{"formula": "rubidium platinum oxide Rb2Pt3O4", "sg": "Fmmm, No. 69", "xc": "HSE06 hybrid DFT", "volume [Å³/atom]": 18.8}
{"formula": "beryllium vanadium oxide BeV2O6", "sg": "P-1, No. 2", "xc": "r2SCAN meta-GGA", "total magnetic moment per atom [μ_B/atom]": 0.00}
{"formula": "half-Heusler TiPtSn", "sg": "F-43m, No. 216", "xc": "HSE06 hybrid DFT", "calculated band gap [eV]": 1.33}
{"formula": "HfPtCu intermetallic", "sg": "Cmcm, No. 63", "case": "temperature: 1600", "xc": "PET-MAD, by classical dynamics at 300 K", "linear thermal expansion coefficient at 300 K from molecular dynamics with a universal interatomic potential [ppm/K]": 9.9}
{"formula": "potassium molybdenum fluoride KMoF4", "sg": "C2/c, No. 15", "xc": "r2SCAN meta-GGA", "crystallographic density Dx [g/cm3]": 3.62, "signed distance to the hull of all other phases (positive above) [meV atom⁻¹]": 31, "cohesive energy [eV atom⁻¹]": 4.45}
{"formula": "sodium chromium niobium oxide Na5Cr2Nb3O10", "sg": "R3m, No. 160", "xc": "r2SCAN meta-GGA", "maximum atomic magnetic moment μ_max [μ_B]": 2.41, "spontaneous magnetization [T]": 0.00, "FM stabilisation energy against the most favourable competing order [meV per magnetic atom]": -37.5}
{"formula": "lithium chromium telluride LiCrTe2", "sg": "P-3m1, No. 164", "xc": "GGA-PBE", "total magnetic moment per atom [μ_B/atom]": 0.00}
{"formula": "half-Heusler TaIrSn", "xc": "PBE0", "total magnetic moment per atom [μ_B/atom]": 0.00}